Simulation summary

| Formula | Symmetry | Case | Theory | γ_surf [J/m2] |
|---|---|---|---|---|
| FePt3Ga | C2/c | (010) surface, 14.5 Å film | SevenNet-0 (machine-learned potential) | 1.4 |